DFT results

compound & symmetry & system & method & remark & result \\
\hline
Sn2Ni3Ag2(001) & C2/m & 5.0 Å film & PBE & - & vacuum work function 4.12 eV \\
GaAl2In2As4Sb & Cm & - & PBE & - & highest zone-center phonon frequency of the computed cell 337.1 cm-1; mixing enthalpy with respect to Cm In2Ga3As4Sb and Cm In2Al3As4Sb 6.825 meV atom⁻¹ \\
GaIn2AlO6 & P-6m2 & neutral antisite aluminum on the gallium sublattice, 40-atom cell & PBE & - & average outward relaxation of the first-neighbor shell around the defect -0.056 angstrom; largest displacement of a host atom 0.059 angstrom \\
Zn2Cd2MgTe5(010) & Imm2 & 8.9 Å film & r2SCAN & - & ionisation energy 5.56 eV \\
Mn4CdZnS8 & F-43m & - & PBEsol & doubtful: it includes the strain energy of another functional's geometry & mixing enthalpy with respect to Fd-3m ZnMn2S4 and Fd-3m CdMn2S4 -10.90 meV atom⁻¹ \\
rutile VO2(100) & - & 11.3 Å film & PBEsol & - & magnetic moment per atom 0.33 μB per atom \\
GdScO3 & Pnma & (100) surface, 11.5 Å film & rigid-ion Morse (force field) & - & surface energy σ 1.43 J/m2 \\
WMoGeSi3 & Amm2 & (010) surface, 4.6 Å film & PW91 & - & calculated Eg 0.00 eV \\
AlGaAsSb & Pmm2 & - & PBEsol & - & a 4.179 angstrom; b 4.180 angstrom; length of lattice vector c 5.905 angstrom \\
TaYSe6 & Pm & ultrathin sheet, 1 layer & PBE+D3(BJ) & doubtful & cleaving energy 0.47 J/m2 \\
Sn4Ge2HfSiO16 & Fmmm & neutral antisite silicon on the tin sublattice (site 2 of 2), 24-atom cell & HSE06@PBE & - & calculated widest gap in the density of states around EF 2.546 eV; calculated highest occupied to lowest unoccupied eigenvalue gap 2.546 eV \\
InBi2SbTe3Se3 & - & neutral antisite indium on the tellurium sublattice (next to 2 Bi, 2 In and 2 Sb) in a sheet, 20-atom cell, from the pure elements & SevenNet-l3i5 (machine-learned potential) & - & E_f 0.97 eV \\
tetragonal TiBaO3 & P4mm & neutral barium monovacancy, 30-atom cell, from the pure elements & rSCAN & doubtful: it includes the strain energy of another functional's geometry & E_f 9.97 eV \\
Bi2Te3 & R-3m & neutral native bismuth interstitial, under -2.25% of biaxial strain in the (0001) plane, 35-atom cell, Bi-rich & PBE+D3(BJ) & - & E_f 2.96 eV \\
Al2InSb3 & P1 & substitutional tin impurity at the aluminum site (site 2 of 4), 1 in 8 & MACE-MPA-0 (machine-learned potential) & - & ΔE_sub 0.60 eV \\
Cu2InGaO4 & P-3m1 & - & PBE & - & calculated widest gap in the density of states around EF 0.326 eV; calculated highest occupied to lowest unoccupied eigenvalue gap 0.326 eV \\
ZnMg2O3 & P21/m & neutral oxygen monovacancy (next to 5 Mg and 1 Zn), 24-atom cell, from the pure elements & r2SCAN & - & E_f 6.58 eV \\
SnSiGe8C2 & Cm & - & r2SCAN & - & density of states within about 0.4 eV of the Fermi energy 0.070 states/eV per atom \\
In3PAsSb & Imm2 & - & PBE & - & lowest zone-center optical phonon frequency (negative if imaginary) 42.59 cm-1 \\
GaInAl2O6 & R3 & substitutional molybdenum impurity at the aluminum site (site 2 of 2), 1 in 8 & HSE06@PBE & - & calculated widest gap in the density of states around EF 2.807 eV; calculated highest occupied to lowest unoccupied eigenvalue gap 1.673 eV; net spin magnetic moment per cell 3 Bohr magnetons; highest spin moment of any atom 2.347 Bohr magnetons \\
Sc4AlInN6 & C2/m & - & PET-OMat-S (machine-learned potential) & - & V/N 11.3 Å³/atom \\
GaP & - & (110) slab, about 8 Å thick, with Sb for the outermost P & LDA & - & electron affinity χ 4.20 eV \\
Ca2TeSe & P4/mmm & - & PBEsol & - & highest zone-center phonon frequency of the computed cell 214.5 cm-1; mixing enthalpy with respect to Fm-3m CaSe and Fm-3m CaTe 45.20 meV atom⁻¹ \\
Al3GaN4 & P3m1 & neutral native nitrogen interstitial, under +3% of biaxial strain in the (0001) plane, 32-atom cell, from the pure elements & PBEsol & - & E_f 4.10 eV \\
zinc-blende SiSn(110) & - & 8.5 Å film, hydrogen-capped & PET-OMAD-S (machine-learned potential) & - & excess energy per unit surface area vs. the bulk and free H2 molecules 0.304 J/m2 \\
Al4CuNi & P3m1 & substitutional germanium impurity at the aluminum site (next to 3 Ni), 1 in 16 & LDA & doubtful: it includes the strain energy of another functional's geometry & ΔE_sub 0.44 eV \\
Bi3Y2SbO8Br2 & I4mm & - & PBEsol & - & formation enthalpy -2.09 eV/atom \\
SnMg4GeSi2N8 & P1 & - & PBE & - & me* 0.30 mₑ \\
GaSb(110) & - & 8.8 Å film & PET-MAD-S 1.6 (machine-learned potential) & - & surface energy σ 0.57 J/m2 \\
SnAgLi2(110) & F-43m & 4.7 Å film & r²SCAN+rVV10 & - & vacuum work function 3.87 eV \\
InSc2N3 & P-3m1 & substitutional oxygen impurity at the nitrogen site (next to 3 In and 3 Sc), 1 in 12 & PBE & - & a 3.243 angstrom; length of lattice vector c 7.900 angstrom; avg. dopant–NN distance (6 neighbors) 2.343 angstrom; relative change in volume per atom -0.025 % \\
Pt4Os(10-11) & R-3m & 7.1 Å film & MACE-MPA-0 (machine-learned potential) & - & surface energy σ 1.98 J/m2 \\